Computed values

CsLiSe (P4/nmm) by GGA-PBEsol -> bulk modulus K 21 GPa
NiCuAl (Imm2), on the lattice of PtCuAl by GGA-PBEsol -> electronic DOS in a window of about ±0.2 eV centered on the Fermi energy 0.495 states/eV per atom, avg. Fermi velocity vF 6.088 10⁵ m/s, direction-averaged Drude plasma frequency 6.463 eV, orientation-averaged ρλ product 8.367 10⁻¹⁶ Ω m²